Calculated properties

| formula | symmetry | system | theory | remark | result |
|---|---|---|---|---|---|
| gas-phase dissociative ionization e⁻ + In(EtCp)Me → InMe + EtCp⁺ + 2 e⁻ | - | - | r2SCAN-D4//ωB97X-D3(BJ) | not checked against measurements; a ground state's spin is unsure | Eth (thermochemical, 0 K) 8.96 eV |
| a-Al2O3 (7.2 OH/nm²) | - | Cl atom (in Cl2P; bonded to P; one of 2 alike) of reacted PCl3 (split into Cl2P (on O) and HCl (with H from the slab, with no bond to the surface)), surface coverage 0.90 nm⁻² | PBEsol ΔSCF on r2SCAN+rVV10 geometries | not checked against measurements; one small patch, and a learned potential made the glass; the surface is metastable, as it has a lower form; other products may be lower | chemical shift ΔEb of the chlorine 2p3/2 binding energy relative to chlorine bonded to phosphorus in PCl3 vapour -2.06 eV |
| Cu2O(100) slab with 5.6 bridge-bonded OH per nm² (native Cu oxide model) | - | H2 adsorbed on a full inhibitor layer of ethanol (bound by EtOH + OH* → C2H5O* + H2O; 5.6 per nm²), slab cell with a surface area of 1.43 nm² | r2SCAN+rVV10 | - | change in surface dipole moment per simulation cell upon adsorption (positive when its positive end faces outward) 0.00 e Å; zero-point energy (ZPE) contribution to the adsorption energy 0.03 eV; harmonic adsorption entropy at 250 °C and 1 bar -49 J/(mol K) |
| the gas-phase ion-pair formation e⁻ + Sn(vinyl)2 → Sn(vinyl)⁺ + C2H3⁻ + e⁻ | - | - | r2SCAN-D4//ωB97X-D3(BJ) | not checked against measurements | Eth (thermochemical, 0 K) 8.93 eV |
| gas-phase dissociation AsH2(NHMe) → AsH(NHMe) + H | - | - | PBE0-D3(BJ)//ωB97X-D3(BJ) | not checked against measurements | 0 K bond dissociation energy 2.78 eV |
| amorphous In-Ga-Zn oxide (In:Ga:Zn = 3:1:2) | - | O atom (bonded to 1 In and 2 Ga at 1.84 to 2.12 Å), defect-free, quenched sample 6 | r2SCAN with semicore states | such values missed their lab check; a learned potential made the glass | ¹⁷O C_Q 5.18 MHz |
| layered hexagonal Al0.75Sc0.25N (layers constrained to be planar) doped with 18.8% Mg on the cation sublattice and charge-compensated by 6.25% vacancies on the N sublattice | - | fully relaxed Al27Sc12Mg9N45 supercell, one special quasi-random structure | r2SCAN+rVV10 | - | effective coordination number (ECN) of Al 4.3; mean bond length at Al sites 1.956 Å; effective coordination number (ECN) of Mg 4.0; mean bond length at Mg sites 2.069 Å; effective coordination number (ECN) of Sc 4.7; mean bond length at Sc sites 2.111 Å |
| clean (111) surface of copper | - | reaction [C5H7O2]* + Hf(NEtMe)4 → NEtMe* + [C5H7O2]Hf(NEtMe)3* (Hf(NEtMe)4 = tetrakis(ethylmethylamido)hafnium) at a full inhibitor layer of acetylacetone (enol) (bound by Hacac → C5H7O2* + ½ H2; 2.7 per nm²), supercell area 1.48 nm², p_gas = 10 Pa | transition-state theory on rev-vdW-DF2//r2SCAN+rVV10 | not checked against measurements; from a constrained structure, not a true saddle; with estimated vibrations | base-10 logarithm of the unimolecular rate constant from the adsorbed state in s⁻¹ at 250 °C 3.2 |
| CH3OH* dissociation to CH2OH* and H* on the Mo(110) surface at a Cp precoverage of 2.3 nm⁻² | - | lateral cell area: 1.75 nm² | RPBE//rev-vdW-DF2 | not checked against measurements | ΔE of reaction with adsorbates at infinite separation -0.16 eV |
| amorphous hydrogenated silicon carbonitride (a-SiCN:H) containing 39 at.% hydrogen (Si36N22C28H54 model) | - | reaction Si-N + NH3 → Si-NH2 + H-N of one molecule with one Si-N bond, for one typical Si–N bond of length 1.72 Å, Si bound to 2 N and 2 C, departing N bound to 3 Si, Si–N–Si angles of 113° and 121° to this bond | r2SCAN on r2SCAN+rVV10 geometries | not checked against measurements; the glass is a bond-switching model | insertion energy of the intact molecule from the gas phase to a site beside the bond in the empty glass -0.23 eV |
| gaseous Co2(CO)8 | - | name: dicobalt octacarbonyl | ωB97M-V//ωB97X-D3(BJ) | spin-contaminated | Co 3d component of the MO hosting the attached electron after anion rearrangement 62 %; C 2s component of the MO hosting the attached electron after anion rearrangement 17 %; C 2p component of the MO hosting the attached electron after anion rearrangement 12 %; O 2p component of the MO hosting the attached electron after anion rearrangement 6 %; r.m.s. radius of the captured electron's orbital in the anion after structural rearrangement 1.7 Å |
| loss of one Mo atom from Mo(NH2) to give NH2 in the gas phase | - | - | B2GP-PLYP-D3(BJ)//ωB97X-D3(BJ) | not checked against measurements; a structure keeps a stray imaginary mode | 0 K bond dissociation energy 2.77 eV |
| surface reaction CH3CH_ads → CH3_ads + CH_ads at the Al-terminated (001) surface of θ-CuAl2 | - | - | harmonic transition-state theory on rev-vdW-DF2 | this method missed its lab check on barriers | log10 of the forward rate constant in s⁻¹ at 200 °C -3.3; log10 of the forward rate constant in s⁻¹ at 300 °C -0.4; log10 of the forward rate constant in s⁻¹ at 400 °C 1.7; log10 of the reverse rate constant in s⁻¹ at 300 °C, per site at unit coverages -2.8 |
| gaseous IrCl(NH2)⁺ | - | triplet, cation of: amidochloroiridium | ωB97X-D3(BJ) | - | interatomic distance d(Ir-Cl) 2.122 Å; interatomic distance d(Ir-N) 1.816 Å; θ(Cl–Ir–N) 122 degrees |
| Zn(OH) + F channel of gas-phase ZnF(OH) dissociation | - | - | PBE0-D3(BJ)//ωB97X-D3(BJ) | not checked against measurements | 0 K bond dissociation energy 5.09 eV |
| nitrogen substituting for oxygen in amorphous indium gallium zinc oxide (In:Ga:Zn = 1:2:1) | - | where the host O had one 1.86 Å bond to Ga and two bonds to In of 2.06 and 2.16 Å | DFT-HSE06 | a learned potential made the glass; not checked against measurements, and a related check on crystals missed; a single hole may be bound too weakly; one site in one model; may include the glass's own relaxation | U_eff 0.34 eV |
| the aqueous cleavage of the Ge-H bond of Ge(GeH3)(OH)2-H (a cluster model of germanium) by OH⁻ | - | 3 further explicit waters, etchant at 1 mol/L, associative path | ωB97M-V/SMD//B3LYP-D4 | this method missed its lab check | electronic energy of the product complex relative to the isolated reactants -56.8 kJ/mol |
| gas-phase reaction WOF4 + SiH4 → W(O)HF3 + SiH3F | - | - | transition-state theory on ωB97M-V//PBE0-D3(BJ) | not checked against measurements | log10 of the pseudo-first-order rate coefficient (s⁻¹) at 200 °C under 100 Pa of the co-reactant -8.1; log10 of the pseudo-first-order rate coefficient (s⁻¹) at 300 °C under 100 Pa of the co-reactant -6.1; log10 of the pseudo-first-order rate coefficient (s⁻¹) at 400 °C under 100 Pa of the co-reactant -4.7 |
| gas-phase dissociation Bi(OMe)3⁺ → Bi(OMe)2⁺ + OCH3 | - | - | ωB97M-V//ωB97X-D3(BJ) | not checked against measurements | dissociation energy at 0 K 1.07 eV |
| gas-phase abstraction Ir(acac)(CO)2 + CH3 → Ir(CH3C(O)CHC(CH2)O)(CO)2 + CH4 | - | acac: acetylacetonate | r2SCAN-D4//ωB97X-D3(BJ) | the same calculation in ωB97M-V missed its lab check on transition metals' reaction enthalpies | ΔH_rxn at 298 K -49.4 kJ/mol |
| bare Co(0001) | - | reaction Ru(tmm)(CO)3 → C7H5O3Ru* + H* (by C-H scission; Ru(tmm)(CO)3 = tricarbonyl(trimethylenemethane)ruthenium) at a full inhibitor layer of 3-hexyne (bound by hexyne → C6H9* + ½ H2; 3.4 per nm²), less one molecule per cell,, 1.47 nm² cell | r2SCAN+rVV10 | an unconfirmed saddle; the reference layer relaxed to a lower form | reacting C-H distance at the transition state 1.75 Å; reacting H-Co distance at the transition state 1.50 Å; reacting C-Co distance at the transition state 1.92 Å |
| indium gallium zinc oxide | R3m | Zr_In center, ordered host, defect charge +1, carrier scattering of phonons omitted, direction-averaged | HSE06 (partly with r2SCAN force constants) + T-matrix and Boltzmann transport | the same calculation in r2SCAN missed its lab check on dopants that give free carriers; the defect's scattering is probably a little low; the change in the bonds probably reaches beyond the atoms calculated; the real, disordered material conducts heat much less well | lattice thermal conductivity at 300 K for a defect concentration of 1 × 10¹⁷ cm⁻³ 25.4 W/(m·K); κph (T = 300 K, n_def = 1 × 10¹⁸ cm⁻³) 25.4 W/(m·K); kL (300 K, defect conc. 1e19 cm⁻³) 25.1 W/(m·K); lattice thermal conductivity (LTC) with 1 × 10^20 defects/cm^3 at T = 300 K 23.5 W/(m·K); lattice thermal conductivity at 300 K for a defect concentration of 1 × 10²¹ cm⁻³ 17.4 W/(m·K) |
| rhombohedral aluminium fluoride | - | Cl_F center | r2SCAN with HSE06 band edges | - | minimum stable charge state 0.00 e |
| the gas-phase dissociative electron attachment e⁻ + ReO2H → ReO2 + H⁻ | - | - | PBE0-D3(BJ)//ωB97X-D3(BJ) | not checked against measurements; a ground state's spin is unsure | Eth (thermochemical, 0 K) 2.62 eV |
| the aqueous equilibrium [Pb(H2O)6]²⁺ + C2H7NO ⇌ [Pb(C2H7NO)(H2O)4]²⁺ + 2 H2O | - | ligand, in any protonation state: ethanolamine | DLPNO-CCSD(T)/CBS//B3LYP-D4 plus ωB97M-V/SMD solvation with no outer waters | the same calculation in ωB97M-V/SMD missed its lab check; the method's mean absolute error on like measurements is 9.5 log units | log10 of the stability constant at 25 °C 6.3 |
| reaction of the SiGe oxide model cluster GeF3-OSiH3 with HF and H3O⁺ in water that breaks the Ge–O bond | - | with 3 extra water molecules treated explicitly, 1 mol L⁻¹ preassembled etchant, via an associative pathway | PBE0-D3(BJ)/SMD//B3LYP-D4 | this method missed its lab check; rough, as its top isn't a saddle | overall free-energy barrier ΔG‡ (25 °C, largest climb from the reactants or any earlier minimum) 39.8 kJ/mol; per-bond log10 TST rate (rate in s⁻¹) for 1 M preassociated etchant at T = 25 °C 5.8 |
| gaseous BF3(NHMe2)⁺ | - | doublet, in loosely held pieces, cation of: (dimethylamine)trifluoroboron | ωB97X-D3(BJ) | - | charge on the B atom from Hirshfeld population analysis (HPA) 0.46 e; lowest Hirshfeld (stockholder) charge at any one fluorine centre -0.14 e; highest net charge on an individual fluorine atom from Hirshfeld population analysis -0.12 e; B Hirshfeld spin population 0.00; integrated spin density on each F atom (Hirshfeld partitioning) 0.00 |
| gaseous CuCl(NH3) | - | name: amminechlorocopper | r2SCAN-D4//ωB97X-D3(BJ) | not checked against measurements | electron affinity (vertical) 0.36 eV; electron affinity (adiabatic) 0.40 eV; anion VDE 0.40 eV |
| clean NiSi(010) surface (indexed in Pnma with b as the shortest axis) | - | surface Ni atom (bonded to 4 Si, and to Cl of the adsorbate; 0.1 Å above the adsorbate-free surface's top heavy atom; one of 2 alike) beside intact adsorbed SiHCl3, surface coverage 0.89 nm⁻² | RPBE ΔSCF on r2SCAN+rVV10 geometries | its lab check passed, but had no case like this; the thin slab distorts; the surface is metastable, as it has a lower form; at best metastable, as a reacted form is lower | ΔEB(Ni 2p3/2) relative to the substrate line -0.84 eV |
| bare Ir(111) | - | surface Ir atom (bonded to 9 Ir, and to O of the adsorbate; 0.1 Å above the adsorbate-free surface's top heavy atom) beside intact adsorbed MoO2Cl2, coverage 0.98 per nm² | r2SCAN+rVV10 | partly dissociated, with a bond stretched by over 18%; at best metastable, as a reacted form is lower | min. Ir-Ir bond distance 2.69 Å; longest Ir–Ir bond length 2.80 Å; interatomic distance of the Ir-O bond (substrate to adsorbate) 2.06 Å |
| amorphous phase of In-Ga-Zn-O with 2:3:1 cation stoichiometry | - | In atom (neighbours O at 2.10, 2.11, 2.16, 2.18 and 2.22 Å; nearest metal Ga at 3.14 Å; 2.83 Å from the defect) at interstitial H (charge 0; as H on metal; nearest metals Zn at 1.9 Å, Zn at 1.9 Å, In at 2.8 Å, In at 3.0 Å and Ga at 3.2 Å) | HSE06 on r2SCAN geometries | a learned potential made the glass; this form is never the stable one in HSE06 | s contribution to the local spin moment in the PAW sphere -0.001 electrons; p-orbital spin population in the atom's PAW sphere -0.001 electrons; net spin of d character in the atom's projector augmented-wave sphere 0.001 electrons |
| gallium arsenide | F-43m | (110) cleavage through a layer of interstitial H, 8.8 H/nm² (2 per primitive 2D cell) in the cleavage plane, charge-neutral cell, interlayer spacing of 2.00 Å at the cut, both faces terminated by Ga and As | PBEsol on rescaled r2SCAN geometries | not checked against measurements; the guests' form in the crystal is probably only metastable | change in unrelaxed cleavage energy per H atom with respect to the pristine crystal -0.13 eV; σ_max of the rigid traction–separation curve (estimated at the r²SCAN peak position) 15.1 GPa; relative change in maximum cleavage stress with respect to the pristine crystal, estimated at the separation where the r²SCAN traction peaks -5.0 % |